According to HSEsol, the GaZn2PN4(100) surface (space group I-4, tetragonal) (slab thickness = 11.1 Å) has an ionization potential of 6.96 eV.